Simulation summary

Within DFT (r2SCAN), the ScGa₂AlO₆ (0 0 1) surface in C2/c, #15 (10.3 Å slab) is found to have an electron affinity of 3.61 eV.